Simulation summary

Crystal & Symmetry & Theory & Electron band mass [m₀] \\
\hline
LuAl$_2$GaO$_6$ & Cm & PBE & 0.35 \\